Simulation summary

Task: estimate the ωB97M-V/SMD//B3LYP-D4 result for the second transition state for Si–Ge bond breaking in SiGe wet etching by aqueous F⁻ (cluster model SiH2(OH)-Ge(GeH3)3) (3 further explicit waters, etchant at 1 mol/L, associative path; at this point: Si-Ge breaks).
Answer: Wiberg bond order between the central Si and the leaving Ge 0.50, central Si atomic charge (IAO) 1.25 e and IAO charge on the leaving Ge -0.28 e

Q: What does r²SCAN+rVV10 give for tetragonal (P42/nmc) Hf0.5Zr0.5O2 with Al on 3.12% of the cation sites and Ta on 3.12% of the cation sites (stress-free, one quasi-random Hf15Zr15AlTaO64 cell)?
A: The mean Bader charge on Al atoms is 2.58 e, the mean Bader charge on Hf atoms is 2.74 e, the mean Bader charge on Zr atoms is 2.70 e, the mean Bader charge on Ta atoms is 3.04 e and the mean Bader charge on O atoms is -1.36 e.